Ti5Hf2C2N5 (C2/m) | r²SCAN | a 13.43 Å | lattice constant b 3.094 Å | c lattice constant 7.534 Å
I (P2/c) | rVV10 | a 4.442 Å | lattice constant b 4.713 Å | c lattice constant 8.920 Å
C1 La1 Mo2 Si2 (P4/mmm) | r²SCAN | a 4.239 Å | c lattice constant 5.477 Å | crystallographic density D_x 6.734 g cm⁻³ | mean nearest-neighbor separation 2.336 Å | mean nearest-neighbour (NN) distance of lanthanum for a coordination number of 2 2.738 Å
eta2-AlCu | r²SCAN | a 11.98 Å | lattice constant b 4.062 Å | c lattice constant 6.859 Å